Calculated properties

Within CCSD(T) with measured sublimation enthalpies, the reaction Ru(CH2CHCHCH2)(PhEt)(g) + 12 (CH3)2NNH2(g) → Ru(s) + 12 CH3NCH2(g) + 12 HCN(g) + 20 H2(g) (PhEt: ethylbenzene) is found to have a reaction enthalpy ΔH at T = 298 K of 13.97 eV.